CdCu2SiSe4 in Pmn2_1 by DFT-HSE06 -> lattice constant a 8.044 Å, b 6.865 Å, lattice constant c 6.597 Å, density 5.319 g/cm³, average nearest-neighbor distance 2.370 Å, minimum first-shell distance around Si 2.289 Å